Calculated properties

Formula; Symmetry; System; Theory; Result
ReMoS2Te2; P3m1; -1% biaxial strain in the (0001) plane; PBE+D3(BJ); "DOS near E_F (about ±0.2 eV) 0.411 states/eV per atom; strain energy 2.414 meV per atom; ⟨σ_∥⟩ (tension positive) -1.813 GPa"
SrLuGaO₄; I4mm; -; MACE-MPA-0 (machine-learned potential); softest optical mode frequency at q = 0 (negative if unstable) -112.0 cm⁻¹